[r2SCAN+rVV10] a-Ta₂O₅ with a surface OH coverage of 4.7 per nm², reaction O-H* + Ru(EtCp)2 → O-Ru(EtCp)* + EtCpH (Ru(EtCp)2 = bis(ethylcyclopentadienyl)ruthenium) at a full inhibitor layer of butylphosphonic acid (bound by BuPO3H2 + OH* → PC4H10O3* + H2O; 4.7 per nm²), less one molecule per cell,, 1.27 nm² cell (remark: not checked against measurements; from a constrained structure, not a true saddle; one patch of a glass that a learned potential made; the reference layer relaxed to a lower form; the slab has a lower form): TS energy relative to separated reactants = 2.20 eV, activation barrier relative to the adsorbed state = 2.94 eV, inhibitor-induced shift in transition-state energy (inhibited minus uninhibited surface, each at its best site) = 2.06 eV
[PBEsol] wurtzite AlN with In on 16.7% of the cation sites, (0001) film at -2% biaxial strain, one quasi-random Al40In8N48 cell, single domain (remark: the same calculation in r2SCAN+rVV10 missed its lab check): effective thin-film piezoelectric coefficient d33,f (substrate-clamped, along the surface normal) = 2.78 pm/V
[r2SCAN+rVV10] hydroxylated (0001) surface of hexagonal La₂O₃ with 10.0 OH groups per nm², Zr atom (in C9H17N2Zr; bonded to 2 N and 5 C, and to 2 O of the surface) of the adsorbed product of the step O-H* + ZrCp(NMe2)3 → O-Zr(C5H5)(NMe2)2* + HNMe2, coverage 0.83 per nm² (remark: one of several forms of this termination; the surface is metastable, as it has a lower form; the product may have lower forms): smallest bonded Zr–N distance = 2.18 angstrom, max. Zr-N bond distance = 2.20 angstrom, smallest bonded Zr–C distance = 2.58 angstrom, max. Zr-C bond distance = 2.67 angstrom, shortest Zr–O bond length to the surface = 1.93 angstrom, max. Zr-O bond length (adsorbate-substrate) = 2.26 angstrom
[PBEsol] W at the coincidence heterointerface of Rh(111) on Si-terminated 3C-SiC(111), one solute atom per 0.75 nm², matched at 4:3 surface cells, rotated by 30°, SiC strained by 0.7% and 0.7% (remark: not checked against measurements; an idealized interface, with no sites tried inside the SiC): E_seg at the most favorable segregation site, relative to a substitutional site in bulk Rh (negative if bound) = -0.08 eV
[RPBE on r2SCAN geometries] scandium trialuminide (space group Pm3̄m, no. 221), Sc-site Si at the (111) superlattice intrinsic stacking fault, with a shift of 1/3[-1-12] (remark: not checked against measurements): E_seg at the site nearest the fault plane, negative for binding = -0.342 eV
[harmonic transition-state theory on optB88-vdW//rev-vdW-DF2] the reaction N2H4* + I* → NH2NH* + HI* on N/Ti-terminated TiN(100) (remark: the same calculation in rev-vdW-DF2 missed its lab check on barriers; a lower minimum lies just before the saddle): log10 k_fwd (s⁻¹ per site, unit coverages) at 200 °C = -1.3, log10 k_fwd (s⁻¹ per site, unit coverages) at 300 °C = 1.4, log10 k_fwd (s⁻¹ per site, unit coverages) at 400 °C = 3.3
[PBE0-D3(BJ)//ωB97X-D3(BJ)] gas-phase ion-pair formation e⁻ + IrCp(NH3) → Ir(NH3)⁺ + Cp⁻ + e⁻ (remark: not checked against measurements): thermochemical reaction threshold ΔE(0 K) = 8.63 eV
[rev-vdW-DF2] step from cyclo[CCH₂CH₂CHCHCH₂CH₂CH]* and O* (initial state) to cyclo[CCCH₂CH₂CHCHCH₂CH₂]* and OH* (final state) on the Ru(0001) facet (remark: this method missed its lab check): E_act vs. separately adsorbed reactants = 1.12 eV
[harmonic transition-state theory on rev-vdW-DF2] CH₂N(CH₂)CHCH* → CH₂NCH₂* + C₂H₂* reaction on nickel-terminated δ-Ni₂Si(100) (axes b < a < c) (remark: this method missed its lab check on barriers): log₁₀ of the forward rate constant kf (s⁻¹) at 200 °C = 4.3, log₁₀ of the forward rate constant kf (s⁻¹) at 300 °C = 6.1, log₁₀ of the forward rate constant kf (s⁻¹) at 400 °C = 7.3, log10 of the backward rate constant in site⁻¹ s⁻¹ at 300 °C and unit coverages = 4.4
[r2SCAN] amorphous In-Ga-Zn-O (In:Ga:Zn = 1:1:2), In atom (bonded to 5 O; 3.82 Å from the defect) at an O vacancy holding one H (charge +1; as H on metal; the missing O was bonded to 1 In, 1 Ga and 1 Zn; nearest metals Ga at 1.6 Å, In at 2.1 Å, Zn at 2.4 Å, Zn at 3.2 Å and Zn at 3.3 Å) (remark: not checked against measurements; a learned potential made the glass; without the cell's charged background, about 0.2 eV higher per unit of positive charge; with the core hole its sign may differ): In 1s binding energy shift in the initial-state approximation, relative to the In mean in the pristine film = 0.22 eV, initial-state In 1s core-level binding energy shift relative to the same atom in the defect-free structure = 0.12 eV
[rev-vdW-DF2] the reaction C2H2* → CHC* + H* on Ir(111) (remark: this method missed its lab check): forward barrier Ea,fwd, referenced to the adsorbed reactant = 1.34 eV, transition-state energy referenced to the vapor-phase reactant = -1.72 eV
[PBEsol + Landauer transport] manganese on the Al sublattice at the Σ3 (112)[11̄0] symmetric tilt grain boundary in RuAl with the CsCl structure, 2.29 solute atoms per nm² (remark: the same calculation in r2SCAN missed its lab check on pure metals' clean boundaries; what a magnetic solute adds depends strongly on the functional; the functionals differ on the solute's moment; may not be converged): excess specific resistance relative to the clean boundary = 0.29 fΩ m², RA = 0.912 fΩ m², average electron reflection coefficient = 55.5 %, specific Landauer conductance (per unit area) = 0.6087 ×10¹⁵ S/m²
[LDA] (110) SrTiO₃/LaScO₃ perovskite SL, 1 and 1 cation planes in turn, stress-free, space group P21, pseudocubic axes a ≤ b (remark: not checked against measurements; the cell is polar, so this may be a frozen ferroelectric's response; omits the quantum motion that keeps real SrTiO3 non-polar): P_ion (formal charges) = 8.0 μC/cm2
[r2SCAN] low-density amorphous InGaZnO₄ (4.75 g/cm³), O atom (bonded to 1 In and 2 Ga at 1.85 to 2.15 Å), defect-free, quenched sample 5 (remark: such values missed their lab check; a learned potential made the glass): C_Q(¹⁷O) = 5.31 MHz, electric field gradient asymmetry parameter = 0.31
[PBEsol] the Σ99 (557)[1-10] symmetric tilt grain boundary in diamond-cubic Ge (remark: not checked against measurements; a lower structure may exist; may depend on the cell's size): specific grain boundary energy = 0.352 J m⁻²
[HSE06] oxygen vacancy (V_O) close to the interface between amorphous HfO₂ and amorphous SiO₂, 0.3 Å into the amorphous HfO2 from interface 1, at a site bonded to 1 Hf + 1 Si, Fermi level at the VBM of amorphous HfO2, against O2 molecules (remark: one site in one model; not checked against measurements): defect formation energy in charge state +1 = 3.07 eV, defect formation energy in charge state 0 = 5.41 eV